Formula & Space group & System & Theory & Remark & Result \\
\hline
tetragonal Mg$_2$Zn$_2$Al & P4/mbm, no. 127 & (100) facet, 16.5 Å thin film & PBEsol & - & surface energy 1.07 J/m^2 \\
VRh3 & Pm-3m & (311) surface, 6.8 Å film & HSE06 & doubtful: it includes the strain energy of another functional's geometry & surface energy 2.81 J/m^2 \\
tetragonal MnNiCu$_2$ & I$\bar{4}$m2, no. 119 & (100) facet, 7.2 Å thin film & HSE06 & - & electron work function 4.08 eV \\
rhombohedral Sc$_2$Pd$_3$Sn$_2$ & R3m, no. 160 & - & r2SCAN+SOC & - & DOS within ~0.4 eV of E$_F$ 0.566 states/eV per atom \\
tetragonal ScAl$_4$N$_5$ & I$\bar{4}$m2, no. 119 & Er$_{Sc}$, 1 out of 5 & PBEsol & - & a-axis length 3.163 Å; length of lattice vector c 22.51 Å; average bond length at the dopant site (4 nearest neighbors) 2.154 Å; volume change per atom 0.773 % \\
TiTaZnC & - & (11$\bar{2}$0) thin film, film thickness ~9 Å, plane indexed on the ordered lattice, Zr replacing the outermost Ti atoms & HSE12s+SOC & - & computed bandgap 0.00 eV \\
monoclinic Ba$_2$ThCu$_2$S$_5$ & C2/m, no. 12 & Mn$_{Cu}$, 1 out of 6 & PBEsol & doubtful: the moment doesn't fit the electron count, so bands are partly filled on this k-mesh & net spin magnetic moment per cell 4.296 μ_B; largest local magnetic moment (spin contribution) 3.529 μ_B \\
tetragonal RbNaSe & P4/nmm, no. 129 & (100) facet, 7.2 Å thin film & HSE06 & - & valence band maximum below the vacuum level 4.27 eV \\
monoclinic Sr$_2$PtZn & P2$_1$/m, no. 11 & (010) facet, 6.6 Å thin film & HSE06 & - & computed bandgap 0.00 eV \\
monoclinic digallium triselenide & - & Ir$_{Ga}$ (site 1 of 2), 1 out of 12 & r2SCAN & - & substitutional energy 3.23 eV \\
hexagonal MnFeAs & P$\bar{6}$2m, no. 189 & (10$\bar{1}$0) facet, 21.4 Å thin film & HISS & - & net magnetization 2.12 Bohr magnetons per atom \\
orthorhombic CaAg$_2$GeF$_8$ & Cmmm, no. 65 & (010) facet, 11.4 Å thin film & MS-B86bl & - & computed bandgap 2.24 eV \\